According to MACE-MPA-0+D3(BJ) (machine-learned potential), 1T-hafnium disulfide (P-3m1) ((0001)-plane biaxial strain: +3%) has an energy relative to the unstrained structure of 20.24 meV/atom and an avg. in-plane stress (+ = tension) of 4.673 GPa.
At the rigid-ion Morse (force field) level, Sn3SiO8 (R-3) (+1% uniaxial strain along [11-20]) shows an energy relative to the unstrained structure of 0.901 meV/atom and a longitudinal stress in uniaxial tension (+) or compression (−) of 2.803 GPa.
At the PET-OMAD-S (machine-learned potential) level, Al2AsP (P-4m2) (-3% uniaxial strain along [001]) shows an energy relative to the unstrained structure of 3.977 meV/atom and a longitudinal stress in uniaxial tension (+) or compression (−) of -1.916 GPa.
At the PBE level, ordered Ga0.75Al0.25Sb (Amm2) (-1% uniaxial strain parallel to [010]) shows an energy relative to the unstrained structure of 0.643 meV/atom and a longitudinal stress in uniaxial tension (+) or compression (−) of -0.679 GPa.